crystal, space group, case, method, remark, result
Ca₆Cu₂Sn₇, No. 12, -, DFT (r2SCAN), without LO-TO splitting, ω_max(Γ) 196 1/cm
TiPtSi, No. 62, conduction electrons, HSE06+SOC, -, maximum power factor divided by relaxation time at 300 K 5.2 ×10¹⁰ W/(m K² s); maximum power factor divided by relaxation time at 600 K 8.1 ×10¹⁰ W/(m K² s); maximum power factor divided by relaxation time at 900 K 8.9 ×10¹⁰ W/(m K² s)